DFT results

## Sr3Si5 (P-62m)
PET-OMAD-S (machine-learned potential) results
remark: without LO-TO splitting
highest phonon wavenumber at q = 0 (without LO–TO splitting): 439 cm-1

## Ba4Tl3InSb4 (No. 8)
r²SCAN results
polycrystalline longitudinal sound velocity: 2.877 km/s
transverse sound velocity v_t of the polycrystalline aggregate: 1.642 km/s
Debye temperature from elastic constants: 160.5 K

## Ga3AsSb2 (No. 36)
GGA-PBEsol results
heat of formation: -0.16 eV per atom

## Sr2CdBi2 (Cmc21)
r²SCAN+D3(BJ)-ATM+SOC results
average volume per atom: 34.9 Å3/atom

## TaPt6Sn (No. 123)
HSE results
computed electronic band gap: 0.00 eV

## Y2GeSe (No. 166)
HSE results
computed electronic band gap: 0.00 eV

## BaHN (No. 107)
r²SCAN+D3(BJ) results
remark: without LO-TO splitting
highest phonon wavenumber at q = 0 (without LO–TO splitting): 3280 cm-1

## Li2MgCdAs2 (P-4m2)
MACE-MPA-0 (machine-learned potential) results
wavenumber of the lowest-lying optical phonon at the Brillouin zone centre (negative if imaginary): 75.30 cm-1

## NaSnAs (P3m1)
HSE results
wavenumber of the lowest-lying optical phonon at the Brillouin zone centre (negative if imaginary): 91.20 cm-1

## NbRuCo2 (No. 123), using the VRuCo2 cell parameters
HSE12s results
N(E) within ~0.2 eV of E_F: 0.291 states/eV per atom
spin polarisation in the vicinity of the Fermi level: -47.99 %
largest atomic spin magnetic moment: 1.818 Bohr magnetons

## TaCu2Al (No. 123), using the TaRh2Al cell parameters
AM05 results
N(E) within ~0.2 eV of E_F: 0.510 states/eV per atom

## ReIr5 (No. 65), (001) in-plane biaxial strain of +3%
HSEsol results
computed electronic band gap: 0.00 eV